Computed values

4-layer WS2 with AbA CaC AcA CaC stacking, bottom-up stacking notation, uppercase anions by DFT (LDA) (remark: not checked against measurements) -> interlayer distance between the facing atomic planes of layers 1 and 2 from the bottom 2.942 Å, interlayer distance between the facing atomic planes of layers 2 and 3 from the bottom 2.950 Å, interlayer distance between the facing atomic planes of layers 3 and 4 from the bottom 2.946 Å
few-layer MoS2 (7 layers, AbA BcB CaC AbA BcB CaC AbA stacking order), bottom-up stacking notation, uppercase anions by rev-vdW-DF2 (remark: not checked against measurements) -> interlayer distance between the facing atomic planes of layers 1 and 2 from the bottom 3.016 Å, interlayer distance between the facing atomic planes of layers 2 and 3 from the bottom 3.016 Å, interlayer distance between the facing atomic planes of layers 3 and 4 from the bottom 3.017 Å, interlayer distance between the facing atomic planes of layers 4 and 5 from the bottom 3.017 Å, interlayer distance between the facing atomic planes of layers 5 and 6 from the bottom 3.016 Å, interlayer distance between the facing atomic planes of layers 6 and 7 from the bottom 3.017 Å
WSe2 (4 ML, layer sequence AbA BcB CbC BaB), bottom-up stacking notation, uppercase anions by optB86b-vdW (remark: not checked against measurements) -> interlayer distance between the facing atomic planes of layers 1 and 2 from the bottom 3.199 Å, interlayer distance between the facing atomic planes of layers 2 and 3 from the bottom 3.190 Å, interlayer distance between the facing atomic planes of layers 3 and 4 from the bottom 3.200 Å